formula, symmetry, system, method, formation energy per atom [eV atom⁻¹]
SrCdGe, P-6m2, -, DFT (PBE), -0.43
CoRuAl2, P4/mmm, "(1,1) superlattice", DFT (r2SCAN), -0.62